DFT results

| formula | space group | case | functional | remark | D(E) averaged from about 0.4 eV below to about 0.4 eV above EF [states/eV per atom] |
|---|---|---|---|---|---|
| TlSb2 | P6/mmm | - | DFT (LDA) | - | 0.491 |
| Ti4Ga2GeC | P-3m1 | 1 + 1 superlattice | MS2 | - | 0.621 |
| Ir2In3 | P-3m1 | - | HISS+SOC | - | 0.451 |
| NbRu2Al | P4/mmm | - | TASK | - | 0.163 |
| Pd6SnPb | Fm-3m | superlattice with 1/1 periodicity | DFT-PBEsol | doubtful: the k-mesh, or the interpolation on it, may be too coarse | 0.439 |
| NbIn | R-3m | - | DFT-PBEsol | - | 0.718 |
| ZnAsP | R3m | - | SCAN+rVV10 | - | 0.303 |
| Zr4RhFe | I422 | - | DFT-r2SCAN | - | 0.995 |